[PBEsol] IrWTa₂ (P4/mmm): compression modulus = 278 GPa
[PET-MAD-S 1.6 (machine-learned potential)] ScYAl2N4 (R3m): compression modulus = 201 GPa
[PBEsol] TiSiC2 (P3m1): compression modulus = 180 GPa
[PBEsol] HgCdSSe (P3m1): compression modulus = 55 GPa
[PBEsol] InNaO₂ (R-3m), uniaxial strain ∥ [0001]: -0.75%: compression modulus = 102 GPa
[PET-OMAD-S (machine-learned potential)] AlRu (R-3m): compression modulus = 205 GPa [expt.: AlRu (Pm-3m): bulk modulus = 208 GPa]
[PBEsol] NbHfGe₂ (P4/mmm): compression modulus = 138 GPa
[PET-OMAD-S (machine-learned potential)] La₄O₄SeS (C2/m): compression modulus = 98 GPa